DFT results

| formula | space group | system | functional | remark | formation enthalpy [eV] |
|---|---|---|---|---|---|
| Ca3Au2AgIn3 | P31m | neutral Au antisite on the In site (AuIn), 27-atom host supercell, chemical potentials taken from the elemental phases | DFT-HSE06 | doubtful: it includes the strain energy of another functional's geometry | -0.1 |
| Al6P2As3Sb | Pmm2 | neutral As vacancy (VAs) (site 2 of 3), 24-atom host supercell, chemical potentials taken from the elemental phases | DFT-PBEsol | - | 3.6 |
| YMn2Al2C | P4/mmm | neutral Al vacancy, 24-atom cell, from the pure elements | DFT-PBEsol | - | 2.3 |
| HgZn2SSe2 | I-4m2 | neutral S interstitial, 30-atom cell, from the pure elements | DFT-PBEsol | - | 1.1 |
| AlPSSe3 | P1 | neutral Se antisite on the S site (SeS), 36-atom host supercell, chemical potentials taken from the elemental phases | vdW-DF-cx | doubtful: it includes the strain energy of another functional's geometry | 0.4 |
| SbSBr | C2/m | neutral Br vacancy (VBr), 36-atom host supercell, chemical potentials taken from the elemental phases | r2SCAN+D3(BJ) | - | 2.6 |
| RuPt | R-3m | neutral Pt antisite on the Ru site (PtRu), in the platinum-rich limit, using a cell of 32 atoms | DFT-PBEsol | - | -0.1 |
| Hf2PdAg3 | P4mm | neutral Hf vacancy (next to 9 Ag and 1 Pd), 24-atom cell, from the pure elements | r2SCAN+SOC | - | 1.4 |
| La2Hf3O9 | I23 | neutral O vacancy (VO) (site 2 of 2), 28-atom host supercell, chemical potentials taken from the elemental phases | r2SCAN+rVV10 | - | 6.1 |
| Si | P2221 | neutral Si vacancy (site 5 of 7), 72-atom cell, from the pure elements | r2SCAN+rVV10 | - | 3.8 |
| Mo5RuIrAl | Pmm2 | neutral Ru antisite on the Ir site (RuIr), 32-atom host supercell, chemical potentials taken from the elemental phases | DFT-PBEsol | - | 0.7 |
| Y4CNS2 | P-3m1 | neutral S antisite on the C site (SC), 32-atom host supercell, chemical potentials taken from the elemental phases | PET-OMat-S (machine-learned potential) | - | -2.7 |
| SrCa11 | P4/mmm | neutral Ca vacancy (site 3 of 5), 24-atom cell, Sr-rich | r2SCAN-L | doubtful: it includes the strain energy of another functional's geometry | 1.3 |
| Ba4PtPdBr2 | P2/m | neutral Pd vacancy, 32-atom cell, from the pure elements | r2SCAN+SOC | doubtful: it includes the strain energy of another functional's geometry | 1.2 |
| AuSnSb | P3m1 | neutral interstitial Sb (Sb(i)), 27-atom host supercell, chemical potentials taken from the elemental phases | DFT-r2SCAN | doubtful | 0.8 |
| Sr2HfPtO6 | C2/m | neutral O vacancy (VO) (5-fold site), 30-atom host supercell, chemical potentials taken from the elemental phases | DFT-PBEsol | - | 3.0 |
| Rb2CaZn2Se4 | C2/m | neutral interstitial Zn (Zn(i)), 36-atom host supercell, chemical potentials taken from the elemental phases | DFT-HSE06 | doubtful: it includes the strain energy of another functional's geometry | 2.1 |
| Hf2Mo3Si | P63/mmc | neutral Mo vacancy, 36-atom cell, from the pure elements | r2SCAN+D3(BJ) | - | 3.0 |
| PuH2 | Fm-3m | neutral Pu vacancy, 24-atom cell, H-rich | MACE-MPA-0 (machine-learned potential) | not the ground state | 1.2 |
| Sc3CoIn2 | P4/mmm | neutral Co vacancy (VCo), 24-atom host supercell, chemical potentials taken from the elemental phases | DFT-PBEsol | - | 1.1 |
| Ga4Al2AsSb5 | P1 | neutral Ga antisite on the Al site (GaAl) (next to 4 Sb), 36-atom host supercell, chemical potentials taken from the elemental phases | DFT-r2SCAN | - | 0.1 |
| In4GaP3Sb2 | I-4m2 | neutral P vacancy (VP) (next to 2 Ga and 2 In), 30-atom host supercell, chemical potentials taken from the elemental phases | PET-MAD-S 1.6+D3(BJ) (machine-learned potential) | - | 2.7 |
| LaSc2Ga2 | I4/mmm | neutral Ga antisite on the La site (GaLa), 25-atom host supercell, chemical potentials taken from the elemental phases | BEEF-vdW | doubtful: it includes the strain energy of another functional's geometry | 2.8 |
| Cs2TiBr5I | I4mm | neutral Cs vacancy (VCs), 36-atom host supercell, chemical potentials taken from the elemental phases | DFT (LDA) | doubtful: it includes the strain energy of another functional's geometry | 4.7 |
| MgCd3Te4 | I-42m | neutral Cd vacancy (VCd) (site 1 of 2), 40-atom host supercell, chemical potentials taken from the elemental phases | MACE-MPA-0 (machine-learned potential) | - | 1.2 |
| Hf3ZrMn2 | P4/mmm | neutral Mn antisite on the Hf site (MnHf) (14-fold site), 24-atom host supercell, chemical potentials taken from the elemental phases | SevenNet-l3i5 (machine-learned potential) | - | 0.4 |
| MoOCl3 | C2 | neutral O vacancy (VO), 30-atom host supercell, chemical potentials taken from the elemental phases | DFT (LDA) | doubtful: it includes the strain energy of another functional's geometry | 3.9 |
| InGa5Sb6 | P1 | neutral Sb vacancy (VSb) (site 2 of 6), 24-atom host supercell, chemical potentials taken from the elemental phases | DFT-r2SCAN | doubtful: this method may have relaxed the cell to another structure than the given one | 2.6 |
| CaMg2PAs | P3m1 | neutral Mg vacancy (VMg) (next to 1 As and 3 P), 30-atom host supercell, chemical potentials taken from the elemental phases | DFT-r2SCAN | - | 3.8 |
| Ag3O | P-31m | neutral Ag vacancy, 24-atom cell, O-rich | MS0 | doubtful: it includes the strain energy of another functional's geometry | 1.0 |
| RhAl5 | I4/mcm | neutral Al vacancy (VAl) (2-fold site), in the aluminum-rich limit, using a cell of 48 atoms | DFT-PBEsol | - | 1.7 |
| YPd9In2 | P4/mmm | neutral In vacancy (VIn), 24-atom host supercell, chemical potentials taken from the elemental phases | DFT-PBEsol | - | 3.6 |